Simulation summary

| Compound | System | Method | Remark | ω$_{harm}$ (lowest mode of the band) [cm⁻¹] | Highest harmonic frequency in the band [cm⁻¹] |
|---|---|---|---|---|---|
| OH-terminated α-cristobalite SiO$_2$(101) with 4.9 single Si-OH groups per nm² | band of the bend of OH bonded to Si (mixed with the Si-O stretch of OH bonded to Si; motion of the slab's own bonds; the higher in wavenumber of 2 such; 2 modes per cell) at the reacting site before the step Al-O-H* + HfCl4 → Al-O-HfCl3* + HCl (earlier: AlMe3 monomer binds at O-H and loses Me as CH4, then H2O replaces the grafted group's Me with OH, releasing CH4 (twice)), 1.6 nm² supercell | r2SCAN+rVV10 | such values missed their lab check in r2SCAN+rVV10 | 960 | 973 |